[DD-PBE0] mercury gallium chloride (HgGaCl4) (P-1, no. 2), -1.2% uniaxial strain along [100]: computed smallest direct gap = 5.237 eV
[MACE-MPA-0+D3(BJ) (machine-learned potential)] GaSF (P3m1, no. 156), at 0.5 GPa: volume = 20 Å³ per atom
[HSE06] NbGa intermetallic (Pnma, no. 62): shear modulus (Hill average) = 97.81 GPa, Young's modulus (Hill average) = 246.4 GPa, highest zone-centre vibration of the computed cell = 297.6 cm⁻¹, Poisson's ratio (Hill average) = 0.260, longitudinal speed of sound in a polycrystal = 6.060 km/s, transverse speed of sound in a polycrystal = 3.452 km/s
[HSE06] beryllium tin lead arsenide (Be2SnPbAs4) (I-4, no. 82), at 4 GPa: volume = 21 Å³ per atom